Calculated properties

α-cristobalite SiO₂(101) slab bearing 4.9 single silanols (≡Si-OH) per square nanometer of surface, band of the O-H stretch of hydrogen-bonded OH bonded to Hf and Si (one mode per cell) at the reacting site after the step O-H* + HfBr4 → O-HfBr3* + HBr, 1.6 nm² cell; rev-vdW-DF2 (remark: such values missed their lab check in r2SCAN+rVV10; the product may have lower forms); wave number (harmonic) 3368 cm-1